Simulation summary

## MgS3Zn2 (space group I-4m2, no. 119), neutral copper in an interstitial position, 30-atom simulation cell
PBEsol+D3(BJ) results
calculated largest energy gap near the Fermi level: 1.866 eV
calculated energy gap between occupied and unoccupied states: 0.000 eV

## Bi4SiTe7 (space group P-3m1, no. 164)
hybrid DFT (HSE06) results
calculated largest energy gap near the Fermi level: 0.930 eV
calculated energy gap between occupied and unoccupied states: 0.930 eV